Calculated properties

decomposition of surface-bound CHCHCHCH to surface-bound CHCHCHC and hydrogen adatom on Mo(110) by RPBE//rev-vdW-DF2 → transition-state energy relative to the adsorbed reactant 0.55 eV
surface reaction HF(ads) → F(ads) + H(ads) on Ru(0001) by r2SCAN+rVV10//rev-vdW-DF2 (remark: the same calculation in rev-vdW-DF2 missed its lab check) → transition-state energy relative to the adsorbed reactant 0.36 eV, transition-state energy relative to the gas-phase reactant 0.03 eV
reaction AlH3(N(CH3)3)* → AlH3* + N(CH3)3* on Ir(111) precovered with 11.6 F per nm², 1.03 nm² cell by RPBE//rev-vdW-DF2 (remark: it may split as it lands; only an estimate, as no saddle converged) → transition-state energy relative to the adsorbed reactant 2.24 eV
the reaction Si2Cl6* → 2 SiCl3* on Si-terminated C49-TiSi2(021) (axes a < c < b) by rev-vdW-DF2 (remark: this method missed its lab check; only an estimate, as no saddle converged; further bonds break past the saddle) → transition-state energy relative to the adsorbed reactant 0.74 eV, transition-state energy relative to the gas-phase reactant 0.26 eV
the reaction CH3CHCHC* → CH3CCHC* + H* on Rh(111) by rev-vdW-DF2 (remark: this method missed its lab check) → transition-state energy relative to the adsorbed reactant 0.57 eV
decomposition of surface-bound SiH2 to surface-bound SiH and hydrogen adatom on Ni(111) by r2SCAN+rVV10//rev-vdW-DF2 (remark: the same calculation in rev-vdW-DF2 missed its lab check) → transition-state energy relative to the adsorbed reactant 0.04 eV
reaction MoCl* → Mo* + Cl* on Si-terminated tetragonal MoSi2(112) precovered with 7.3 Si per nm², 1.24 nm² cell by RPBE//rev-vdW-DF2 (remark: the surface itself rearranges; the layer rearranges into a higher form than its reference, and a lower one may exist; the saddle has no imaginary mode on a rigid slab; the search may have missed a lower arrangement of the layer) → transition-state energy relative to the adsorbed reactant 0.37 eV